First-principles data

The reaction C4H9S* + H2O → BuSH + OH* at a full inhibitor layer of butanethiol (bound by BuSH → C4H9S* + ½ H2; 5.7 per nm²) on clean Ru(0001) (1.57 nm² supercell) was studied in r²SCAN+rVV10 (remark: this method missed its lab check on layers' densities and losses; a higher saddle may lie on the way), where its activation barrier from the adsorbed state equals 1.15 eV and its ΔE‡ relative to the separated reactants equals 0.91 eV.
Within B2GP-PLYP-D3(BJ)//ωB97X-D3(BJ), the gas-phase dissociative ionization e⁻ + SbF2 → SbF⁺ + F + 2 e⁻ (remark: not checked against measurements) is found to have a thermochemical threshold E_th(0 K) of 13.05 eV.
a pair of neutral He and Ta atoms in vacuum (lowest-energy spin-unrestricted solution found) was studied in scalar-relativistic ωB97M-V (remark: unlike r2SCAN's), where its 2M_S at R = 0.4 Å equals 3, its 2M_S at R = 0.7 Å equals 1, its 2M_S at R = 0.8 Å equals 1, its 2M_S at R = 1.6 Å equals 3 and its 2M_S at R = 1.8 Å equals 3.
The reaction Si-H* + AlCl3 → Si-AlCl2* + HCl (ligand exchange on a hydrogen-ended surface) on Si(111) with a monolayer of hydrogen (one H bound to each top Si) (1.15 nm² supercell) was studied in transition-state theory on HSE06-D3(BJ)//r²SCAN+rVV10 (remark: not checked against measurements), where its lg(k/s⁻¹) for passage over the barrier from the adsorbed state at 300 °C equals 0.1 and its lg(k/s⁻¹) for passage over the barrier from the adsorbed state at 400 °C equals 2.0.
Substitutional Fe on the Cd site in cubic cadmium telluride (atoms exchanged with reservoirs of the pure elements) was studied in rev-vdW-DF2 with HSE06 band edges (remark: not checked against measurements), where its defect formation energy E^f for a mid-gap Fermi level equals 1.52 eV and its favored charge state for the Fermi level at the gap center equals 0.00 e.
Within r²SCAN+rVV10 with HSE06 band edges, interstitial Al in ordered InAs0.25P0.75 in #215 (ordered phase of the alloy) (remark: a further charge may be stable; a lower state may be missing) is found to have a highest thermodynamically stable charge state of 3 e and a minimum stable charge state of 0.00 e.
The reaction [C2H5O]* + MoO2Cl2 → Cl* + [C2H5O]MoO2Cl at a full inhibitor layer of ethanol (bound by EtOH → C2H5O* + H*; 5.1 per nm²) on clean (001) surface of C54-TiSi2 (1.57 nm² slab cell, gas phase at 10 Pa) was studied in transition-state theory on rev-vdW-DF2//r²SCAN+rVV10 (remark: not checked against measurements; from a constrained structure, not a true saddle; other bonds change too; the slab has a lower form; the top may be a constrained point on the way into the layer; with estimated vibrations), where its log10 of the net turnover frequency in s⁻¹ at 250 °C, neglecting competing reactions equals -2.7, its log10 of the net turnover frequency in s⁻¹ at 400 °C, neglecting competing reactions equals -2.3 and its log10 of the net turnover frequency in s⁻¹ at 550 °C, neglecting competing reactions equals -2.0.
Within one-shot HSE06 on r²SCAN+rVV10 orbitals and geometries, a free-standing rutile (P42/mnm) SnO2(100) slab with 8 cation layers (no adsorbates) (remark: not checked against measurements; a one-shot gap may be too wide; the k-mesh can miss a band edge) is found to have an EA (average of both surfaces) of 6.22 eV and a calculated band gap E_g (counting any surface states) of 3.00 eV.
Within transition-state theory on r²SCAN+rVV10, the reaction O-H* + HfCl4 → O-HfCl3* + HCl at a full inhibitor layer of pyrrole (bound by pyrrole + OH* → C4H4N* + H2O; 3.3 per nm²), less one molecule per cell, on amorphous HfO2 with 6.7 OH per nm² (1.19 nm² cell, gas at 10 Pa) (remark: not checked against measurements; one patch of a glass that a learned potential made; with estimated vibrations) is found to have a log10 of the net turnover frequency in s⁻¹ at 150 °C, neglecting competing reactions of -4.0, a log10 of the net turnover frequency in s⁻¹ at 250 °C, neglecting competing reactions of -0.8 and a log10 of the net turnover frequency in s⁻¹ at 350 °C, neglecting competing reactions of 1.5.
Within LAK on r²SCAN geometries, an In atom (bonded to 5 O at 2.08 to 2.38 Å) in melt-quenched amorphous InGaZnO4 (quench rate 270 K/ps) (pristine, quenched model 7) (remark: such values missed their lab check, which had only other elements; a learned potential made the glass) is found to have a ¹¹⁵In C_Q of 220 MHz.
The reaction SiHCl3 → SiHCl2* + Cl* (opening one of the surface's Si-Ge bonds) on Si0.5Ge0.5(100)-(2×1), with one Cl on each dimer atom (1.22 nm² cell, gas at 10 Pa) was studied in transition-state theory on rev-vdW-DF2//r²SCAN+rVV10 (remark: this method missed its lab check on sticking probabilities; a lower path may exist; one random arrangement of the alloy; with estimated vibrations), where its decadic logarithm of the rate coefficient in s⁻¹ for reaction out of the adsorbed state at 250 °C equals -12.6.
Within a collision-limit estimate on ωB97M-V//PBE0-D3(BJ), the gas-phase reaction InMe2(NHMe) → InMe2 + NHMe (remark: not checked against measurements) is found to have an upper-limit estimate of log10(k_∞ / s⁻¹) at T = 200 °C of -12.9, an upper-limit estimate of log10(k_∞ / s⁻¹) at T = 300 °C of -7.3 and an upper-limit estimate of log10(k_∞ / s⁻¹) at T = 400 °C of -3.4.
Within ωB97M-V//ωB97X-D3(BJ), the gas-phase dissociation AlCl3(NHMe2)⁺ (in loosely held pieces) → AlCl3⁺ + HNMe2 (remark: not checked against measurements) is found to have a fragmentation energy at 0 K of 3.60 eV.
Within DFT (PBEsol), a free-standing (111) slab, 4.98 nm thick, of platinum (Pt) in #225 (22 ML thick) is found to have an electronic density of states at the Fermi energy, N(E_F) of 2.02 states/(eV atom).
Within HSE06 on r²SCAN geometries, an In atom (bonded to 5 O; 3.34 Å from the defect) at an O vacancy (charge 0; the missing O was bonded to 2 In and 2 Zn; nearest metals In at 1.4 Å, Zn at 1.8 Å, Zn at 2.6 Å, In at 2.6 Å and Zn at 3.1 Å) in amorphous phase of In-Ga-Zn-O with 5:1:3 cation stoichiometry (remark: such values missed their lab check, which had only other elements; a learned potential made the glass) is found to have a ¹¹⁵In C_Q of 232 MHz.
H atom transfer from adsorbed AlH2 to the Al-terminated Al3Ta(110) surface, leaving AlH* was studied in harmonic transition-state theory on rev-vdW-DF2 (remark: this method missed its lab check on barriers; the saddle has no imaginary mode on a rigid slab), where its decadic logarithm of the forward rate coefficient in s⁻¹ at 200 °C equals 6.8, its decadic logarithm of the forward rate coefficient in s⁻¹ at 300 °C equals 7.9 and its decadic logarithm of the forward rate coefficient in s⁻¹ at 400 °C equals 8.8.